Simulation summary

Compound & Symmetry & Functional & Result \\
\hline
Sc$_{4}$ON$_{3}$ & Pm-3m & DFT-r2SCAN & density 4.40 g/cm³; energy above competing phases 12 meV/atom; cohesive energy 6.66 eV/atom; states at Fermi level 0.16 per eV per atom \\
SnO (11-20) & R-3 & DFT-r2SCAN & surface energy 0.33 J/m² \\